NaCu3Te2 [R-3m] by r²SCAN, of the electrons alone -> refractive index n 3.173
Rb2W4O13 [Cmm2] by r²SCAN, of the electrons alone, at long wavelengths -> refractive index n 2.121, birefringence Δn 0.160
metaboric acid (HBO2) [Cc] by r²SCAN, of the electrons alone, at long wavelengths -> refractive index n 1.640, birefringence Δn 0.088; vs experimental value: HBO2 (phase not stated): refractive index = 1.619 (at 589 nm)
TiGeO4 [Pmn21] by r²SCAN, of the electrons alone, at long wavelengths -> refractive index n 2.319, birefringence Δn 0.246
copper diphosphide (CuP2) [P21/c] by r²SCAN, of the electrons alone, at long wavelengths -> refractive index n 3.810, birefringence Δn 0.157
Li2TiS3 [C2/c] by r²SCAN, of the electrons alone, at long wavelengths -> refractive index n 3.260, birefringence Δn 0.564
sodium aluminate (NaAlO2) [Pbca] by r²SCAN, of the electrons alone, at long wavelengths -> refractive index n 1.590, birefringence Δn 0.001; vs experimental value: NaAlO2 (Pna21): refractive index = 1.566 (at 589 nm)
CsBiO2 [C2/c] by r²SCAN, of the electrons alone, at long wavelengths -> refractive index n 1.900, birefringence Δn 0.286